Simulation summary

formula & symmetry & theory & result \\
\hline
cubic MoO2 & Fm-3m, no. 225 & HISS & total magnetic moment per atom 0.67 μB per atom \\
orthorhombic AgF5GaRb & Pmmm, no. 47 & PET-MAD-S 1.6 (machine-learned potential) & lowest optical-branch frequency at the BZ center (negative for an imaginary mode) 37.73 cm⁻¹ \\
orthorhombic Ag2Ta & Cmcm, no. 63 & r2SCAN & ΔEf 0.45 eV per atom \\
Sr4BiMoH4 & Cmmm & PBEsol & bulk modulus B0 34 GPa \\